## a free-standing (110) film of 8 cation layers cut from polar orthorhombic (Pca21) HfO2, polar axis c, with 1 × (O replaced by 2 F) on each face per 36 Å² cell
r2SCAN+rVV10 results
remark: not checked against measurements; the k-mesh can miss a band edge
average ionization potential of the two surfaces: 8.15 eV
E_ea averaged over the two sides: 3.39 eV
computed energy band gap (counting any surface states): 4.8 eV

## freestanding (001)-oriented tetragonal Hf0.5Zr0.5O2 (P42/nmc) thin film with a thickness of 6 cation layers, indexing basis (a, b, c) = (3.6, 3.6, 5.2) Å, interleaved Hf and Zr planes, ε_∥ = -3% (biaxial), both faces bare
r2SCAN+rVV10 results
remark: the same calculation in HSE06 missed its lab check; the k-mesh can miss a band edge
ionization energy from the bulk VBM averaged over both surfaces: 8.19 eV

## free-standing ZrO2 slab (parent phase: monoclinic P21/c, orientation: (110), cation layers: 8), pristine surface
HSE06 on r2SCAN+rVV10 geometries results
remark: not checked against measurements; the k-mesh can miss a band edge
average ionization potential of the two surfaces: 6.71 eV
E_ea averaged over the two sides: 1.53 eV
computed energy band gap (counting any surface states): 5.2 eV